Calculated properties

Within HSE06, Ba on Zr's site in monoclinic ZrO2 in P21/c (charge -1, spin 1/2, about C1 symmetry, nucleus: Ba with 8 O at 2.39 to 3.28 Å, part of the defect, 4.45 Å from the atom with the most spin) (remark: this charge is never the stable one; the isotropic part lacks core polarization) is found to have an isotropic ¹³⁷Ba hyperfine coupling a of 88.0 MHz and an axial ¹³⁷Ba hyperfine coupling b (A∥ = a + 2b) of 27.7 MHz.
The Ba_Hf–Cu_i complex in monoclinic HfO2 in P21/c (charge +1, spin 1, about C1 symmetry, nucleus: Ba with 8 O at 2.38 to 3.25 Å, part of the defect, 3.16 Å from the atom with the most spin) was studied in r²SCAN on HSE06 geometries (remark: the isotropic part lacks core polarization), where its isotropic ¹³⁷Ba hyperfine coupling a equals 47.6 MHz and its axial ¹³⁷Ba hyperfine coupling b (A∥ = a + 2b) equals 15.7 MHz.